r²SCAN predicts that V_O with added S near the a-HfO2/a-In2O3 interface (z = 2.0 Å into amorphous HfO2, with z = 0 at interface 1) (remark: one site in one model; one charge is only metastable; the same calculation in HSE06 missed its lab check) has a +4/+3 trap level above the valence band edge of amorphous In2O3 of 1.97 eV.